Calculated properties

| compound | symmetry | system | method | remark | result |
|---|---|---|---|---|---|
| AlN(0001) with 3/4 ML of F (1 ML = one per top-layer Al atom) | - | surface Al atom (bonded to 3 N, and to Cl of the adsorbate; 1.8 Å below the adsorbate-free surface's top heavy atom; one of 2 alike) beside intact adsorbed BCl3, θ = 1.00 nm⁻² | r²SCAN ΔSCF on r²SCAN+rVV10 geometries | its lab check passed, but had no case like this; the slab has an unscreened polarization field; the slab's own field lowers the top's lines by roughly 0.55 eV against the substrate's; its calibration, in a metal, may not carry over; a bond of the surface opens | core-level Al 2p3/2 binding energy (from the vacuum level of the adsorbate-free surface, calibrated to one measured line) 80.33 eV |
| RuSi | Pm-3m, no. 221 | pure shear stress on the (001) plane in the [100] direction | DFT-r2SCAN | past the first instability in r2SCAN | shortest Ru-Si distance (among the unstrained crystal's neighbours, at the highest stress) 2.36 Å; longest Ru-Si distance (among the unstrained crystal's neighbours, at the highest stress) 2.87 Å; shortest Ru-Ru distance (among the unstrained crystal's neighbours, at the highest stress) 2.94 Å; longest Ru-Ru distance (among the unstrained crystal's neighbours, at the highest stress) 3.21 Å; shortest Si-Si distance (among the unstrained crystal's neighbours, at the highest stress) 2.94 Å; longest Si-Si distance (among the unstrained crystal's neighbours, at the highest stress) 3.21 Å |
| Zn2SiO4 in the amorphous state | - | reaction Si-O + H2 → Si-H + H-O of one molecule with one Si-O bond, one site chosen for a low-lying TS, bond length 1.6 Å, attacked Si neighbors: 4 O, leaving O neighbors: 1 Si + 1 Zn, Si–O–Zn angle: 109° | r²SCAN+rVV10 | barely checked against measurements; a learned potential made the glass; probably about 0.2 eV too low, to judge by coupled cluster on molecules; the search is unsure in glasses with a metal; reducing the cations instead may be far more favourable; the highest of 2 saddles; a higher saddle may lie on the way | transition-state energy (relative to the free gas and the empty glass) 1.16 eV |
| amorphous GaZnO_x (Ga/Zn = 1/1) | - | O atom (neighbours Zn at 1.91 Å (which has 4 O), Zn at 1.95 Å (3 O), Zn at 2.04 Å (4 O), Zn at 2.07 Å (4 O); 2.75 Å from the defect) at an O vacancy with one H 2.2 Å away (charge -1; as H on metal; the missing O was bonded to 2 Ga and 2 Zn; the metals nearest to the vacant site are Ga at 1.4 Å, Ga at 1.6 Å, Zn at 2.1 Å, Zn at 2.6 Å and Zn at 2.7 Å) | HSE06 ΔSCF on r²SCAN geometries | not checked against measurements; a learned potential made the glass; metals trap two of the electrons; without the cell's charged background, about 0.2 eV higher per unit of positive charge | core-level O 1s binding-energy shift (relative to its element's mean in the defect-free film) -0.77 eV |
| adsorbate-free Ru(0001) | - | band of the bend of CH bonded to two C and Ru (the 3rd highest in wavenumber of 7 such; 2 modes per cell) at the reacting site after the step RuCp2 → Ru(C5H5)* + C5H5*, 1.0 nm² per periodic cell | r²SCAN+rVV10 | such values missed their lab check in r2SCAN+rVV10; the product may have lower forms | harmonic wavenumber of the band's lowest mode 1240 cm-1; harmonic wavenumber of the band's highest mode 1274 cm-1 |
| C_O-H complex near the a-Al2O3/a-InGaZnO4 interface | - | distance from interface 2 into the amorphous InGaZnO4: 6.3 Å | DFT-HSE06 | one site in one model | net spin moment (charge state +5) 0.00 μB |
| Si2H6 adsorbed on bare hexagonal La2O3(0001) | - | non-dissociative adsorption, θ = 0.83 nm⁻² | HSE06-D3//r²SCAN+rVV10 | not checked against measurements; at best metastable, as a reacted form is lower in r2SCAN+rVV10 | adsorption energy (negative if bound) -1.07 eV |
| reaction Ti(CH3)2Cp2* → Ti(CH2)(CH3)Cp2* + H* on N/Ti-terminated TiN(100) | - | - | harmonic transition-state theory on r²SCAN+rVV10//rev-vdW-DF2 | the same calculation in rev-vdW-DF2 missed its lab check on barriers | log10 of the forward rate constant in s⁻¹ (200 °C) -0.4; log10 of the forward rate constant in s⁻¹ (300 °C) 1.6; log10 of the forward rate constant in s⁻¹ (400 °C) 3.1; log10 of the backward rate constant in s⁻¹ (300 °C, per site at unit coverages) 7.8; log10 of the reaction probability per collision from the gas (300 °C) -6.6 |
| Ta adatom at a close-packed V(110) step | - | - | DFT-PBEsol | the adatom is metastable, as it's lower once it enters or rearranges the surface | energy at the step's foot relative to the terrace -1.293 eV |
| monoclinic HfO2 | P2_1/c, no. 14 | calcium–tungsten defect pair (Ca_Hf–W_Hf), charge -1, spin 1/2, about C1 symmetry, nucleus: O with 1 W at 1.91 Å, 1 Hf at 2.03 Å and 1 Ca at 2.22 Å, 1.91 Å from the atom with the most spin | r²SCAN on HSE06 geometries | the sign means little, as η is near 1 | quadrupole coupling eQVzz/h of ¹⁷O 3.03 MHz |
| gaseous SeOCl | - | name: chlorooxoselenium | binary-encounter-Bethe (BEB) theory on G0W0 levels//ωB97X-D3(BJ) | not checked against measurements | electron energy at the peak of the ionization cross section 74 eV |
| the gas-phase ion-pair formation e⁻ + Cr(CO)4(CNMe) → Cr(CO)4⁺ + CNMe⁻ (as loosely held pieces) + e⁻ | - | CNMe: methyl isocyanide | ωB97M-V//ωB97X-D3(BJ) | not checked against measurements; far from the other functionals; a ground state's spin is unsure | thermochemical threshold energy at 0 K 8.21 eV |